Simulation summary

compound; symmetry; system; theory; remark; result
amorphous SiO2 with a surface OH density of 4.1 nm⁻²; -; "band of the antisymmetric C-H stretch of CH3 bonded to N (mixed with the antisymmetric C-H stretch of CH3 bonded to Si; the higher in wavenumber of 2 such; 2 modes per cell) at the reacting site after the step O-H* + SiMe3(NMe2) → O-SiMe2(NMe2)* + CH4, simulation cell of 1.5 nm²"; PBEsol; "such values missed their lab check in r2SCAN+rVV10; one small patch, and a learned potential made the glass; the product may have lower forms"; intensity-weighted band centre (harmonic) 3048 cm-1
hydroxylated monoclinic HfO2(-111) slab carrying 2.3 bridging and 2.3 terminal OH groups per square nanometer; -; band of the scissor of CH2 bonded to C and S (one mode per cell) at the reacting site after the step OH* + EtSH → SEt* + H2O, simulation cell of 1.3 nm²; r2SCAN+rVV10; "such values missed their lab check in r2SCAN+rVV10; the product may have lower forms"; harmonic frequency 1465 cm-1
(2×1) phase of H-covered Si(001); -; band of the wag of BH2 bonded to two Ge (one mode per cell) at the reacting site after the step BH3(g) + H* → BH2* + H2(g) (at a surface Ge atom next to Ge), simulation cell of 2.4 nm²; r2SCAN+rVV10; the product may have lower forms; "harmonic frequency 774 cm-1; vibrational wavenumber in the harmonic approximation with hydrogen exchanged for deuterium 619 cm-1"
monoclinic ZrO2; P21/c; interstitial F next to interstitial H, charge 0, C1 symmetry, local vibrational mode: the 2nd highest of 2, a bend or wag of H across its bond to O; HSE06 at r2SCAN's lattice; the structure may be metastable in r2SCAN; harmonic vibrational frequency 933 cm-1
β-Si3N4(0001) with 6.0 NH2 and 6.0 NH per nm²; -; band of the symmetric Mo-Cl stretch of Cl bonded to Mo (one mode per cell) at the reacting site after the step N-H* + MoCl5 → N-MoCl4* + HCl, 1.5 nm² cell; PBEsol; "such values missed their lab check in r2SCAN+rVV10; the product may have lower forms; less sure, as it couples to atoms that were held"; harmonic frequency 345 cm-1
H-covered Ge(001)-2×1; -; "band of the antisymmetric stretch of H bonded to two Ge (one mode per cell) at the reacting site after the step H* + H* → H2(g) (with both atoms from the first of two neighbouring top atoms that aren't dimerised (GeH-H and GeH-H); each site atom also has an outer H), 2.6 nm² cell"; r2SCAN+rVV10; the product may have lower forms; "harmonic frequency 1579 cm-1; vibrational wavenumber in the harmonic approximation with hydrogen exchanged for deuterium 1120 cm-1"
wurtzite gallium(III) nitride; -; Ge–N complex (Ge_Ga–N_i), charge 0, Cs symmetry, local vibrational mode: the 2nd highest of 5, mostly of atoms other than the defect's N; r2SCAN; -; "harmonic vibrational frequency 933 cm-1; harmonic wavenumber after ¹⁴N → ¹⁵N isotopic substitution at the defect N atom 931 cm-1; harmonic wavenumber ν̃ with one nitrogen-14 atom 1.43 Å from the defect's nitrogen replaced by nitrogen-15 906 cm-1"
HfZrO4; Pc; vacancy of Zr next to interstitial H, polar orthorhombic phase, Hf and Zr in alternate (001) planes, charge -1, C1 symmetry, local vibrational mode: the 3rd highest of 3, mainly a stretch of O-O; r2SCAN; its lab check passed, but had no case like this; "harmonic vibrational frequency 854 cm-1; harmonic vibrational frequency with ¹⁸O substituted for ¹⁶O at the defect O atom 829 cm-1; localized-mode frequency in the harmonic approximation with an O at 1.48 Å from the defect's O labeled as ¹⁸O rather than ¹⁶O 832 cm-1"